Simulation summary

crystal; case; functional; remark; Pt 4f7/2 BE (vs. EF, one-point calibration to experiment) [eV]; Pt 4f7/2 chemical shift referenced to the substrate's own Pt 4f7/2 line [eV]; Pt 4f7/2 BE shift from the substrate line (initial-state part only) [eV]; Pt 4f7/2 final-state shift vs. the substrate line [eV]
bare Pt(111) surface; "surface Pt atom (bonded to H and 9 Pt; 0.1 Å above the adsorbate-free surface's top heavy atom; one of 3 alike) beside the adsorbed product of the step N2H4 → NHNH2* + H* (N2H4 dissociates at a bond to H), 0.94 nm⁻² coverage"; r²SCAN ΔSCF on r²SCAN+rVV10 geometries; "the program warned about the relaxation's electronic state; the product may have lower forms"; 70.88; -0.18; -0.36; 0.18